Simulation summary

DFT-PBEsol gives Mg4Pt4Ag2Ge5 (space group I-4) a mean atomic volume of 19 Å3/atom.

r2SCAN+rVV10, from the optical spectrum gives Na3MgP (space group P4/nmm) a Drude plasma energy ħω_p of 3.18 eV.